First-principles data

formula, case, theory, remark, result
adsorbed SiH₂I₂ on iPr-amd-precovered (1.3 nm⁻²) Co/Si-terminated CoSi(100), "1.56 nm² cell, iPr-amd: N,N'-diisopropylacetamidinate", rev-vdW-DF2, -, net atoms-in-molecules (AIM) charge of the adsorbate -0.24 e; ΔΦ (after minus before adsorption) 0.41 eV; wavenumber of the stiffest harmonic adsorbate mode 2078 cm⁻¹
amorphous In-Ga-Zn-O (In:Ga:Zn = 2:1:2), "O atom (bonded to 3 In and 1 Zn; 3.02 Å from the defect) at an O vacancy (charge 0; the missing O was bonded to 1 In and 3 Zn; nearest metals Zn at 1.5 Å, In at 1.9 Å, Zn at 2.3 Å, Zn at 2.5 Å and Zn at 3.7 Å)", r2SCAN, not checked against measurements; a learned potential made the glass; with the core hole its sign may differ, "initial-state ΔBE(O 1s) vs. the O mean in the defect-free film 0.06 eV; O 1s binding energy shift in the initial-state approximation, relative to the same atom without the defect -0.09 eV"
Pd in place of one Si atom in the top plane of the Si/Ti-terminated C54-TiSi2(131) surface, axes a < b < c, rev-vdW-DF2, -, height of Pd relative to the top atomic plane of the clean surface 0.31 angstrom; off-site displacement of Pd 0.31 angstrom; shortest Pd–Si distance 2.57 angstrom; shortest Pd–Ti distance 2.65 angstrom; Bader net atomic charge Q(Pd) -0.78 e; max. host atom displacement 0.14 angstrom
amorphous In-Ga-Zn-O (In:Ga:Zn = 4:1:1), "O atom (neighbours Ga at 1.91 Å (which has 3 O), In at 2.20 Å (6 O), In at 2.22 Å (5 O), In at 2.31 Å (6 O); 2.61 Å from the defect) at an O vacancy with one H 3.5 Å away (charge -1; as H on metal; the missing O was bonded to 2 In and 1 Ga; the metals nearest to the vacant site are In at 1.7 Å, In at 1.8 Å, In at 2.1 Å, In at 3.0 Å and In at 3.6 Å)", r²SCAN ΔSCF, "not checked against measurements; a learned potential made the glass; it may ionize in a larger cell; metals trap two of the electrons, and in HSE06 such forms are almost never as stable as charge +1; without the cell's charged background, about 0.2 eV higher per unit of positive charge", O 1s XPS binding energy shift vs. the mean over O atoms in the defect-free film 0.13 eV
3C-SiC, "C self-interstitial, net spin 0 μB at charge +2 and 1 μB at charge +1", DD-r²SCAN, a lower electronic state was found; such values missed their lab check, "vertical luminescence energy for conduction-band electron capture, initial defect charge +2 0.88 eV; Franck-Condon photoionization energy for electron release from charge +1 2.02 eV; vertical emission energy for recombination of a valence band hole with the defect in charge state +1 0.58 eV; vertical photoionization energy for hole emission from charge state +2 1.73 eV"
aqueous oxidation of the Si-Si bond of SiH(OH)-SiH2 in the ring SiH(OH)(SiH2)3 (a cluster model of amorphous silicon) by H2O2, "3 further explicit waters, etchant at 1 mol/L, multistep oxidation", ωB97M-V/C-PCM//B3LYP-D4, this method missed its lab check, "Gibbs free energy barrier at 25 °C (largest rise from the reactants or any preceding minimum) 85.9 kJ mol⁻¹; log10 k (Eyring, per bond, k in s⁻¹, 25 °C, 1 M etchant) -2.2"
the aqueous oxidation of the In-As bond of In(OH)2(H2O)-AsH2 (a cluster model of InAs) by H2O2, "no further explicit waters, etchant at 1 mol/L, multistep oxidation", DLPNO-CCSD(T)/CBS//B3LYP-D4 plus ωB97M-V/SMD solvation, this method missed its lab check; includes the metal's uptake of water; the metal may hold too few waters, "fourth transition-state free energy with respect to infinitely separated reactants (indium–arsenic bond cleavage, 25 °C) -237.8 kJ mol⁻¹; Gibbs free energy of the product complex relative to the separated reactants at 25 °C -264.6 kJ mol⁻¹"
the second transition state in the aqueous cleavage of the Si-O bond of Si(OH)3-OH by water (helped by H2PO4⁻), "3 further explicit waters, etchant at 1 mol/L, associative path; at this point: H transfer", ωB97M-V/SMD//B3LYP-D4, -, Wiberg bond order between the central Si and the leaving O 0.51; intrinsic atomic orbital partial charge on the central silicon atom 1.87 e; q_IAO(leaving O) -0.83 e
O interstitial near the amorphous Al₂O₃/amorphous In₃GaZn₂O₈ interface, "6.2 Å into the amorphous In3GaZn2O8 from interface 2, bonded to 1 In + 2 O at charge +2, bonded to 2 In + 1 Zn at charge -2", r2SCAN, one site in one model; shallow levels aren't counted; the defect moves or rebonds away from this site; its depth differs with its charge, energetically favored charge state with the Fermi level at the top of the valence band of amorphous In₃GaZn₂O₈ 1 e; stable charge state at the CBM of amorphous In₃GaZn₂O₈ -2 e
"GaN(10-10), with one F on each top Ga and one H on each top N, after adsorbing 8.1 HF per nm²", "reaction HF(g) → HF(surface, split or whole), 0.99 nm² cell", rev-vdW-DF2//r²SCAN+rVV10, "not checked against measurements; a rebuilt layer, which a real surface needn't reach", "mean ΔE_rxn from zero up to this coverage -0.70 eV; avg. reaction energy, initial coverage 6.1 nm⁻², final coverage as stated -0.74 eV"
amorphous Si3N4 with 4.3 NH2 and 4.3 NH per nm², "etch step (*N)3Si(NH2) + HF(g) → (*N)3SiF + NH3(g) (HF replacing NH2, with a neighbouring group of the surface as the proton's relay), at the Si that starts bonded to N at 1.73, N at 1.73, N at 1.79 and N at 1.79 Å, whose 1.73 Å bond breaks, 1.16 nm² cell", transition-state theory on HSE06-D3(BJ)//r²SCAN+rVV10, "r2SCAN+rVV10 missed its lab check on barriers; a higher saddle may lie on the way; its edge-sharing tetrahedra may be unusually reactive; one patch of a glass that a learned potential made; one site of one small amorphous model; the surface is metastable, as it has a lower form", "log10 of the reaction rate per free site in s⁻¹ from the gas phase at 1 Torr and 250 °C -2.9; log10 of the reaction rate per free site in s⁻¹ from the gas phase at 1 Torr and 600 °C -1.2; log10 of the forward rate constant (s⁻¹) at 25 °C, starting from the adsorbed reactant -11.6; log10 of the forward rate constant (s⁻¹) at 250 °C, starting from the adsorbed reactant -1.6; log10 of the forward rate constant (s⁻¹) at 600 °C, starting from the adsorbed reactant 3.6"
the reaction SiH3Cl* → SiH3* + Cl* on Si-terminated CoSi2(111) precovered with 2.7 Me-amd per nm², "1.49 nm² cell, Me-amd: N,N'-dimethylacetamidinate", rev-vdW-DF2, this method missed its lab check on clean surfaces' barriers; the layer has a lower arrangement that the search missed; any barrier to entering the layer is left out; the saddle is mainly another motion than the bond's breaking, transition-state energy referenced to the vapor-phase reactant 0.23 eV